First-principles data

Within r2SCAN+rVV10, a free-standing (011) film of 8 cation layers cut from monoclinic (P21/c) Hf0.5Zr0.5O2 (Hf and Zr in alternate planes, with 2 H2O taken up on each face per 38 Å² cell) (remark: not checked against measurements) is found to have a surface stress along the cell's 5.11 Å edge (positive if tensile) of -1.38 N/m, a surface stress perpendicular to the cell's 5.11 Å edge (positive if tensile) of 0.00 N/m and a magnitude of the shear surface stress along the cell's 5.11 Å edge of 0.73 N/m. Within ωB97M-V//ωB97X-D3(BJ), the gas-phase electron-impact dissociative ionization e + RhH(CO)₂ → Rh(CO)₂⁺ + H + 2e (remark: not checked against measurements; a ground state's spin is unsure) is found to have a thermochemical threshold energy at 0 K of 10.58 eV. Substitutional Ge on the Zr site neighboring an O interstitial in m-zirconia (lowest-energy structure taken separately for each charge) was studied in r²SCAN (remark: not checked against measurements), where its transition level above valence band (0/-2) equals 1.62 eV, its pressure coefficient of the transition level's height above the valence band (0/-2) equals -23 meV/GPa and its pressure coefficient of the transition level's depth below the conduction band (0/-2) equals 24 meV/GPa. Substitutional Ti on the Y site in yttrium aluminum garnet (YAG) was studied in DD-RSH-CAM (remark: less sure for a partly filled d or f shell; the host's gap may be too wide; this method missed its lab check), where its transition level above valence band (+1/0) equals 3.76 eV, its transition level below conduction band (+1/0) equals 4.33 eV, its transition level above valence band (0/-1) equals 5.95 eV and its transition level below conduction band (0/-1) equals 2.13 eV. Within PBEsol on HSE06 geometries, a missing In atom in bixbyite indium oxide (charge +1, spin 1, on the In site with 6 O at a mean 2.19 Å, about C1 symmetry, nucleus: In with 6 O at 2.12 to 2.47 Å, 4.17 Å from the atom with the most spin, mean of 2 alike) (remark: a lower, rearranged state exists; the state is in doubt) is found to have a quadrupole coupling eQVzz/h of ¹¹⁵In of 199 MHz and a net spin on the atom (in its Voronoi cell) of 0.000 electrons. Within optB88-vdW//rev-vdW-DF2, RuO(C₆H₆)(ads) → Ru(C₆H₆)(ads) + O(ads) on the Ru(101̄5) surface (remark: the same calculation in rev-vdW-DF2 missed its lab check; a bond is so stretched that an adsorbate may be little more than its pieces; the barrier may be too low, as DFT didn't follow the whole path) is found to have an activation barrier from the adsorbed reactant of 0.19 eV. Within HSE06, a normal near-interfacial Si-Si bond (S added) in SiO₂-on-Si(001) model 2 (Si side of interface 1, d = 1.9 Å) (remark: one site in one model) is found to have a net spin moment (charge state +1) of 1 μB, a length of the S atom's shortest bond, to Si (charge state +1) of 2.178 Å, an intrinsic atomic orbital (IAO) charge of the S atom (charge state +1) of -0.21 e and a largest Hirshfeld spin of one atom, on Si (charge state +1) of 0.44 μB. the reaction CHCHCHCHCCHC* + O* → CCHCHCHCCHC* + OH* on Ni(111) was studied in RPBE//rev-vdW-DF2 (remark: not checked against measurements), where its reaction energy (each species adsorbed separately) equals 0.09 eV. Within ωB97M-V//ωB97X-D3(BJ), MoO₂F₂ + H₂ → Mo(OH)₂F₂ (addition, gas phase) is found to have a Eckart tunneling factor at the highest transition state (100 °C, singlet path) of 100, a Eckart tunneling factor at the highest transition state (200 °C, singlet path) of 7.5, a Eckart tunneling factor at the highest transition state (300 °C, singlet path) of 3.3 and a Eckart tunneling factor at the highest transition state (400 °C, singlet path) of 2.3. Within ωB97X-D3(BJ), the gas-phase abstraction SiH2(CH3)2 + Br → SiH(CH3)2 + HBr is found to have a reaction entropy at 298 K and 1 bar of 34.2 J/(mol K) and a zero-point contribution to the reaction enthalpy of -8.9 kJ/mol. Within r²SCAN, an In atom (neighbours O at 2.08, 2.12, 2.18 and 2.31 Å; H at 1.80 Å; nearest metal In at 3.17 Å; 1.8 Å from the defect) at an O vacancy holding one H (charge -1; as H on metal; the missing O was bonded to 4 In; nearest metals In at 2.2 Å, In at 2.4 Å, In at 2.5 Å, In at 2.6 Å and In at 2.6 Å) in amorphous In-Ga-Zn oxide (In:Ga:Zn = 10:1:1) (remark: such values missed their lab check, which had only other elements; a learned potential made the glass; it may ionize in a larger cell; metals trap two of the electrons, and in HSE06 such forms are almost never as stable as charge +1) is found to have a quadrupole coupling C_Q of ¹¹⁵In of -216 MHz and a field-gradient asymmetry η of 0.16. The reaction Si-CH3 + HCl → Si-Cl + CH4 of one molecule with one Si-CH3 bond in methylated silica glass (SiCOH) with three Si atoms per methyl group (simulation cell Si₃₀C₁₀O₅₅H₃₀) (averaged over 3 representative bonds) was studied in r2SCAN on r2SCAN+rVV10 geometries (remark: barely checked against measurements; the glass is a bond-switching model; probably about 0.2 eV too low, to judge by coupled cluster on molecules), where its transition-state energy (relative to the free gas and the empty glass) equals 1.96 eV and its activation barrier (from the molecule's lowest state beside the bond) equals 1.98 eV. Within HISS, an As dangling bond (backed by one Al, one Ga and one In) with added OH near the interface of Al2O3 on As-terminated In0.5Ga0.5As(001) (In₀.₅Ga₀.₅As side of interface 2 with Al₂O₃ (lower In₀.₅Ga₀.₅As(001) face, As-terminated), distance 0.8 Å) (remark: one site in one model; a lower structure may be missing; the passivant also bonds to other atoms; the passivant doesn't stay bonded at the defect; the defect moves or rebonds away from this site; a nearby site is lower; a lower state of another sort isn't counted; the same calculation in HSE06 missed its lab check) is found to have a transition level above valence band of In0.5Ga0.5As (0/-1) of 0.24 eV. Within HISS, F interstitial defect in amorphous InGaZnO₄, cooling rate = 3 K/ps (fluoride site at q = -1, bond lengths F–Ga 1.99 Å and F–In 2.19 Å, EF at the CBM, referenced to ½F₂) (remark: a learned potential made the glass; not checked against measurements; one site in one model) is found to have a formation energy (charge -1) of -4.13 eV. Within r²SCAN, polar orthorhombic (Pca21) ZrO₂ with In on 3.12% of the cation sites and Ta on 3.12% of the cation sites (fully relaxed, one Zr₃₀InTaO₆₄ special quasirandom structure (SQS), single-domain, x_1 along the long axis and x_3 along P, with P referenced to fluorite) (remark: not checked against measurements) is found to have a piezoelectric constant e33 of -1.52 C/m², a piezoelectric constant e31 of -2.17 C/m², a piezoelectric constant e32 of -1.91 C/m², a piezoelectric constant e15 of -0.33 C/m² and a piezoelectric constant e24 of 0.72 C/m². An O atom (bonded to 3 In and 1 Zn; to 2 In and 1 Zn without the defect; 3.31 Å from the defect) at interstitial H (charge +1; as a hydroxyl; nearest metals Zn at 2.2 Å, Ga at 2.5 Å, In at 2.6 Å, In at 2.9 Å and In at 2.9 Å) in amorphous oxide with a metal composition of In:Ga:Zn = 3:1:2 was studied in r²SCAN (remark: not checked against measurements; a learned potential made the glass; without the cell's charged background, about 0.2 eV higher per unit of positive charge; with the core hole its sign may differ), where its initial-state O 1s binding-energy shift (relative to its element's mean in the defect-free film) equals -0.13 eV and its initial-state O 1s binding-energy shift (relative to the same atom without the defect) equals 0.29 eV. Within rev-vdW-DF2 on r2SCAN+rVV10 geometries, Na adatom on a free-standing InSe monolayer containing a single top-layer Se vacancy (remark: the same calculation in r2SCAN+rVV10 missed its lab check) is found to have a binding energy (at its deepest site, against the free atom, positive if bound) of 1.86 eV, an energy relative to the free atom (at the transition state for passing through) of 0.35 eV, an energy relative to an adatom on the pristine sheet (at its deepest site) of -0.52 eV and an energy relative to an adatom on the pristine sheet (at the transition state for passing through) of 1.70 eV. An ordered monolayer of the carboxylic acid C13H10O2 (R-COOH → RCOO* + ½ H2, R = biphenyl-4-yl) on clean Mo(110) was studied in optB88-vdW on rev-vdW-DF2 geometries (remark: this kind of calculation missed its lab check; at one density or more, a carboxylate has bent over, and binds through its carbon too), where its packing density with the lowest energy per molecule (out of 3.58, 4.09 and 4.77) equals 4.09 molecules/nm². Within optB88-vdW//r2SCAN+rVV10, the reaction O-H* + Hf(NMe2)4 → O-Hf(NMe2)3* + HNMe2 (Hf(NMe2)4 = tetrakis(dimethylamido)hafnium) at a full inhibitor layer of aniline (bound by aniline + OH* → C6H6N* + H2O; 2.7 per nm²), less one molecule per cell, on a-MoO₃ surface (4.1 OH nm⁻²) representing the native oxide of molybdenum (1.46 nm² supercell) (remark: not checked against measurements; one patch of a glass that a learned potential made) is found to have a reaction energy (from the separated reactants to the adsorbed products) of -3.13 eV and a reaction energy (from the separated reactants to the separated products) of -2.19 eV. CH₂ adspecies on the Si termination of Mo₃Si(110) was studied in optB88-vdW//rev-vdW-DF2 (remark: the same calculation in rev-vdW-DF2 missed its lab check), where its formation energy (against CH4(g) and H2(g)) equals 0.88 eV. the reaction TiF2* + H* → TiF* + HF* on Al-terminated Al3Ti(110) was studied in rev-vdW-DF2 (remark: this method puts whole depositions too far uphill), where its reaction energy (each species adsorbed separately) equals 2.09 eV. C on O's site next to Sn on Hf's site in monoclinic HfO2 (P21/c) (charge +4, at a 3-fold site of O, C1 symmetry, local vibrational mode: the highest of 3, mainly a stretch of O-C) was studied in r²SCAN (remark: its lab check passed, but had no case like this), where its harmonic wavenumber equals 1515 cm-1, its harmonic wavenumber (¹³C in place of ¹²C at the defect's C) equals 1472 cm-1 and its harmonic wavenumber (¹⁸O in place of ¹⁶O at an O 1.27 Å from the defect's C) equals 1498 cm-1. Within ωB97M-V//ωB97X-D3(BJ), SiH₂(SH)(g) dissociating to SiH₂(g) and SH(g) (remark: not checked against measurements) is found to have a bond dissociation energy at 0 K of 2.75 eV. Within RPBE//rev-vdW-DF2, the reaction Ru(Me-amd)2(CO)* → Ru(Me-amd)(CO)* + Me-amd* on Al-terminated RuAl(100) (Me-amd: N,N'-dimethylacetamidinate) (remark: the barrier may be too low, as DFT didn't follow the whole path) is found to have an activation barrier from the adsorbed reactant of 0.26 eV. Within PBEsol at r2SCAN's lattice, B at a substitutional site neighboring Pt at a substitutional site in diamond cubic silicon (Fd3̄m, No. 227) (charge 0, Cs but nearly C3v symmetry, local vibrational mode: the 2nd highest of 2) is found to have a harmonic wavenumber (64-site cell, one k-point) of 575 cm-1. Within rev-vdW-DF2, the elementary step CH₂CHCHCHCCH* + * → CHCHCHCHCCH* + H* on θ-CuAl₂(001) with Al termination is found to have a C-H distance in the transition state (breaking bond) of 1.57 Å, a magnitude of the transition state's imaginary frequency (rigid slab) of 1345 cm-1, a net Bader charge on the adsorbate in the transition state of -3.72 e and a zero-point correction to the forward barrier of -0.19 eV. Within r²SCAN, La₃Pd₄Zn₄ (Immm, No. 71) (crystal structure from r²SCAN, cell edges a, b, c in order of increasing length) is found to have a ballistic conductance per area (across the (001) plane) of 0.319 ×10¹⁵ S/m², a ballistic conductance per area (across the (100) plane) of 0.499 ×10¹⁵ S/m², a ballistic conductance per area (across the (010) plane) of 0.395 ×10¹⁵ S/m², a ballistic conductance per area (across the (110) plane) of 0.495 ×10¹⁵ S/m², a ballistic conductance per area (across the (101) plane) of 0.493 ×10¹⁵ S/m² and a ballistic conductance per area (across the (011) plane) of 0.381 ×10¹⁵ S/m². The reaction Si-O + H2O → Si-OH + H-O of one molecule with one Si-O bond in amorphous-phase Al₂SiO₅ (at the top of the reaction barrier for one typical 1.61 Å bond, first shell of attacked Si: 4 O, of departing O: 2 Si, starting angle at O 144°) was studied in r2SCAN+rVV10 (remark: a learned potential made the glass; other bonds change too; the highest of 2 saddles; a higher saddle may lie on the way), where its Bader charge of the attacked Si equals 3.25 e, its Bader charge of the leaving O equals -1.56 e, its Bader charge of the molecule's O equals -1.40 e and its Bader charge of the transferred H equals 0.63 e. Within RPBE-D3//r2SCAN+rVV10, MeOH adsorbed on fluorinated anatase TiO2(101), with 5.2 terminal F and 5.2 bridging F per nm² (molecular adsorption, coverage 0.86 nm⁻²) (remark: not checked against measurements) is found to have an adsorption energy (negative if bound) of -0.33 eV. A surface Al atom (bonded to F and 4 O, and to F of the adsorbate; 1.8 Å below the adsorbate-free surface's top heavy atom) beside intact adsorbed CHF3 on amorphous Al₂O₃ with a surface fluorine density of 7.2 nm⁻² (adsorbed at a surface density of 0.90 × 10¹⁴ per cm²) was studied in r2SCAN+rVV10 (remark: one small patch, and a learned potential made the glass; the surface is metastable, as it has a lower form), where its bond length Al-F equals 1.82 Å, its shortest bond length Al-O equals 1.82 Å, its longest bond length Al-O equals 2.00 Å and its bond length Al-F (to the adsorbate) equals 2.02 Å. a lone Na atom on free-standing graphene with a V3 trivacancy (as adsorbed) was studied in r2SCAN+rVV10, where its Bader charge of Na equals 0.88 e, its Hirshfeld moment of Na equals 0.00 μB, its net spin moment equals 0.08 μB and its shortest Na-C distance equals 2.37 Å. A Cl atom (bonded to Si, and to Ti of the surface; Cl-Si 2.47 Å, Cl-surface Ti 2.43 Å; one of 3 alike) of intact adsorbed Si2Cl6 on bare, unpassivated (100) TiN (adsorbed at a surface density of 0.86 × 10¹⁴ per cm²) was studied in r2SCAN on r2SCAN+rVV10 geometries (remark: partly dissociated, with a bond stretched by over 18%), where its Bader charge of Cl (ground state) equals -0.67 e, its Bader charge of Cl (with the core hole, counting its charge) equals -0.04 e, its adsorbate's gain of Bader electrons with the core hole (which overstates the charge transfer) equals 0.56 and its range of the initial-state Cl 2p3/2 shifts over the like atoms (highest less lowest) equals 0.25 eV.